compound & theory & surface energy σ [J m⁻²] \\
\hline
tetragonal dizinc titanate (001) surface & r²SCAN & 1.1 \\